DFT results

ordered BiOCl0.5Br0.5 (P4mm)
functional: DFT-PBEsol
remark: without LO-TO splitting
highest optical phonon frequency at Γ: 465 cm-1

Cu2GeSTe2 (Imm2), -1.5% uniaxial strain along [001]
functional: DFT-PBEsol
remark: without LO-TO splitting
highest optical phonon frequency at Γ: 306 cm-1

TaMo3 (Immm)
functional: MACE-MPA-0 (machine-learned potential)
remark: without LO-TO splitting
highest optical phonon frequency at Γ: 240 cm-1

PdAl (P213), +0.75% shear strain between [110] and [001]
functional: MEAM (force field)
remark: without LO-TO splitting
highest optical phonon frequency at Γ: 312 cm-1

V5Ru (Cmmm), (100)-plane biaxial strain: +0.75%
functional: DFT-HSE06
remark: without LO-TO splitting
highest optical phonon frequency at Γ: 312 cm-1

Y2ZrP3 (I4/mmm), ε_biax = +1% in the (001) plane, all other strains zero
functional: DFT-PBEsol
remark: without LO-TO splitting
highest optical phonon frequency at Γ: 338 cm-1

KHCl2 (C2/c)
functional: DFT-PBEsol
remark: without LO-TO splitting
highest optical phonon frequency at Γ: 1116 cm-1

AgZn2 (P-3m1)
functional: DFT-r2SCAN
remark: without LO-TO splitting
highest optical phonon frequency at Γ: 185 cm-1

C15 LaIr2, fixed NdIr2 cell
functional: DFT-HSE06
remark: without LO-TO splitting
highest optical phonon frequency at Γ: 205 cm-1

Co2Zn2Ge (P-3m1), uniaxial strain ε = -2.4% along [11-20]
functional: DFT-PBEsol
remark: without LO-TO splitting
highest optical phonon frequency at Γ: 312 cm-1

ordered Ga0.6Al0.4Sb (Imm2)
functional: DFT-PBEsol
remark: without LO-TO splitting
highest optical phonon frequency at Γ: 315 cm-1

C11b Cr2Al (I4/mmm), +1.6% biaxial strain in the (110) plane
functional: DFT-PBEsol
remark: without LO-TO splitting
highest optical phonon frequency at Γ: 390 cm-1